Simulation summary

Crystal & Symmetry & Case & Method & Remark & Result \\
\hline
bare m-HfO$_2$(001) surface & - & surface Hf atom (bonded to 4 O and 2 H; 0.9 Å below the adsorbate-free surface's top heavy atom) beside reacted SiH4 (split into SiH3 (on Hf and O) and H (on Hf)), 0.95 nm⁻² coverage & r²SCAN on r²SCAN+rVV10 geometries & the surface is metastable, as it has a lower form; other products may be lower & Bader charge on Hf in the ground state 2.46 e; Hf Bader charge (core-hole state, incl. hole charge) 2.54 e \\
ordered Hf$_{0.5}$Zr$_{0.5}$O$_2$ & Pc, #7 & C on the O site complexed with a H interstitial (C$_{\mathrm{O}}$–H$_{\mathrm{i}}$), polar orthorhombic phase, Hf and Zr in alternate (001) planes, charge -1, on the O site with 2 Hf at 2.12 to 2.24 Å and 2 Zr at 2.15 to 2.26 Å, atom: Hf with 6 O at 2.04 to 2.27 Å, 1 C at 2.18 Å and 1 H at 2.18 Å, 2.2 Å from the defect & r2SCAN meta-GGA & - & ground-state Bader charge of Hf 2.55 e; Δq$_{Bader}$(Hf) relative to the pristine bulk -0.11 e \\